Y6RuRh5 (space group Cmmm), (010) surface, 14.3 Å film / PBEsol / surface energy 1.5 J/m²
(0001)-oriented hexagonal RhAl₃ surface (space group P6₃/mmc), film thickness 15.5 Å / BLYP (remark: doubtful: it includes the strain energy of another functional's geometry) / surface energy 0.8 J/m²
Ni3Sn (space group I4/mmm), (100) surface, 5.6 Å film / r2SCAN / surface energy 1.8 J/m²
(112̄0)-oriented rhombohedral Ba₂ZnAl surface (space group R3m), film thickness 4.5 Å / BEEF-vdW (remark: doubtful: it includes the strain energy of another functional's geometry) / surface energy 0.5 J/m²
(110)-oriented tetragonal Ca₃Pd₂Au surface (space group P4/mmm), film thickness 7.4 Å / r²SCAN+SOC (remark: doubtful: it includes the strain energy of another functional's geometry) / surface energy 0.8 J/m²
(001)-oriented ullmannite-type IrBiTe surface, film thickness 16.3 Å / r²SCAN+SOC (remark: doubtful: it includes the strain energy of another functional's geometry) / surface energy 0.9 J/m²
(112̄0)-oriented hexagonal Mn₂IrN surface (space group P6̄m2), film thickness 9.2 Å / PBEsol (remark: doubtful) / surface energy 3.2 J/m²
Co5Cu (space group P-6m2), (11-20) surface, 4.9 Å film / HISS (remark: doubtful: it includes the strain energy of another functional's geometry) / surface energy 1.2 J/m²
(112̄0)-oriented hexagonal CaYRh₄Sn₂ surface (space group P6̄m2), film thickness 6.7 Å / HSE06 (remark: doubtful: it includes the strain energy of another functional's geometry) / surface energy 1.3 J/m²
TiMo2 (space group I4/mmm), (110) surface, 11.0 Å film / r²SCAN+SOC / surface energy 2.6 J/m²
(101)-oriented tetragonal VCr₄Al surface (space group P4/mmm), film thickness 5.5 Å / PBEsol / surface energy 3.1 J/m²
(112̄0)-oriented hexagonal Au₃Ag surface (space group P6̄m2), film thickness 8.6 Å / PET-OMat-S (machine-learned potential) / surface energy 0.8 J/m²
(100)-oriented tetragonal Ti₂Ga₃ surface (space group P4/m), film thickness 21.7 Å / vdW-DF3-opt1 (remark: doubtful: it includes the strain energy of another functional's geometry) / surface energy 1.8 J/m²
Y2PdAuAl4 (space group Amm2), (010) surface, 6.5 Å film / PET-MAD-S 1.6 (machine-learned potential) / surface energy 1.5 J/m²
(100)-oriented orthorhombic CoNi surface (space group Pnma), film thickness 8.5 Å / PET-OMat-S (machine-learned potential) / surface energy 2.2 J/m²
(101̄1)-oriented rhombohedral Mo₂Ru₅ surface (space group R3̄m), film thickness 9.3 Å / r²SCAN+D3(BJ)-ATM+SOC (remark: doubtful: it includes the strain energy of another functional's geometry) / surface energy 3.0 J/m²